hafnium zirconate (HfZrO$_{4}$) in No. 7, W–La defect pair (W$_\text{Hf}$–La$_\text{Hf}$), an ordered alloy | HSE06 hybrid DFT (remark: some electrons of La_Hf–W_Hf(-4) may be the host's own; some electrons of La_Hf–W_Hf(-5) may be the host's own; La_Hf–W_Hf(-5) may not be converged) | transition level above valence band (-4/-5) 5.30 eV | transition level below conduction band (-4/-5) 0.28 eV